Calculated properties

Q: What does HSE give for a neutral indium vacancy in In2NSc6 (space group Fm-3m) (36-atom cell)?
A: The mean density of states in a window of roughly ±0.4 eV centred on EF is 0.730 states/eV per atom.

Task: estimate the HSE result for a neutral In vacancy (next to 2 As and 2 N) in In2Al2NAs3 (space group Amm2) (32-atom cell).
Answer: mean density of states in a window of roughly ±0.4 eV centred on EF 0.279 states/eV per atom

Task: estimate the r2SCAN+SOC result for a neutral boron vacancy (8-fold site) in B2MoSc (space group Amm2) (28-atom cell).
Answer: mean density of states in a window of roughly ±0.4 eV centred on EF 0.446 states/eV per atom

Q: What does BEEF-vdW give for substitutional gold in fcc Fe (space group Fm-3m) (1 in 27)?
A: The mean density of states in a window of roughly ±0.4 eV centred on EF is 1.140 states/eV per atom, the spin polarization near the Fermi level is -69.36 %, the total spin moment per cell is 68.36 Bohr magnetons and the maximum spin magnetic moment on a single atom is 2.651 Bohr magnetons.

Q: What does vdW-DF-cx give for a neutral germanium-on-silver antisite defect in AgBaGeMg2 (space group I4mm) (25-atom cell)?
A: The mean density of states in a window of roughly ±0.4 eV centred on EF is 0.382 states/eV per atom.

Task: estimate the HSE result for Ca2Zn3Ga4Al (space group P-4m2) (remark: doubtful).
Answer: mean density of states in a window of roughly ±0.4 eV centred on EF 0.243 states/eV per atom

Q: What does HISS give for MoTa2 (space group C2/m)?
A: The mean density of states in a window of roughly ±0.4 eV centred on EF is 0.625 states/eV per atom.

Task: estimate the HSEsol result for a neutral magnesium vacancy (next to 4 Pd) in Mg4Pd2Sn5 (space group P2/m) (33-atom cell).
Answer: mean density of states in a window of roughly ±0.4 eV centred on EF 0.326 states/eV per atom

Q: What does LDA give for Sn2AsSe2 (space group C2/m)?
A: The mean density of states in a window of roughly ±0.4 eV centred on EF is 0.316 states/eV per atom.

Task: estimate the GGA-PBEsol result for NiPt7Si8 (space group Pm).
Answer: mean density of states in a window of roughly ±0.4 eV centred on EF 0.260 states/eV per atom

Q: What does r²SCAN give for Bi substituting for Mo (3-fold site) in HfMoCN (space group P31m) (1 in 9)?
A: The mean density of states in a window of roughly ±0.4 eV centred on EF is 0.301 states/eV per atom.

Task: estimate the BEEF-vdW result for a germanium dopant on a silicon site (next to 3 Ni and 6 Ti) in NiSiTi (space group P-62m) (1 in 9).
Answer: mean density of states in a window of roughly ±0.4 eV centred on EF 0.704 states/eV per atom

Task: estimate the LDA result for Co2Cu2Ag3Al (space group P4mm).
Answer: mean density of states in a window of roughly ±0.4 eV centred on EF 0.795 states/eV per atom and maximum spin magnetic moment on a single atom 1.578 Bohr magnetons

Q: What does AM05 give for a lead dopant on a silicon site in GaPtSi (space group F-43m) (1 in 8)?
A: The mean density of states in a window of roughly ±0.4 eV centred on EF is 0.302 states/eV per atom.

Q: What does BLYP give for neutral interstitial tin in CGe4Si4Sn (space group I-4m2) (50-atom cell)?
A: The mean density of states in a window of roughly ±0.4 eV centred on EF is 0.212 states/eV per atom.

Q: What does SCAN+rVV10 give for CV2 (space group P-3m1)?
A: The mean density of states in a window of roughly ±0.4 eV centred on EF is 0.529 states/eV per atom.

Q: What does MS-PBEl give for O5Sc6 (space group C2/m)?
A: The mean density of states in a window of roughly ±0.4 eV centred on EF is 0.478 states/eV per atom.

Q: What does HSE12s give for Ba2IrGa (space group R3m)?
A: The mean density of states in a window of roughly ±0.4 eV centred on EF is 0.825 states/eV per atom.

Task: estimate the GGA-PBEsol result for an arsenic dopant on a gallium site in CGaTa2 MAX phase (space group P6_3/mmc) (1 in 8).
Answer: mean density of states in a window of roughly ±0.4 eV centred on EF 0.382 states/eV per atom

Q: What does GGA-PBEsol give for Ag4GeSb3 (space group Pm-3m)?
A: The mean density of states in a window of roughly ±0.4 eV centred on EF is 0.476 states/eV per atom.

Q: What does r2SCAN+SOC give for a cadmium dopant on a zinc site (next to 1 Rh, 9 Ti and 4 Zn) in RhTi3Zn2 (space group P4mm) (1 in 8)?
A: The mean density of states in a window of roughly ±0.4 eV centred on EF is 0.688 states/eV per atom.

Task: estimate the r2SCAN+SOC result for a cadmium dopant on an aluminum site in AlRuZr (space group P31m) (1 in 9).
Answer: mean density of states in a window of roughly ±0.4 eV centred on EF 0.664 states/eV per atom

Q: What does r²SCAN give for Ca2Ir5B4 (space group Fmmm)?
A: The mean density of states in a window of roughly ±0.4 eV centred on EF is 0.314 states/eV per atom.

Q: What does r²SCAN give for a platinum dopant on a silver site in AgS3Ta (space group Cmcm) (1 in 6)?
A: The mean density of states in a window of roughly ±0.4 eV centred on EF is 0.162 states/eV per atom.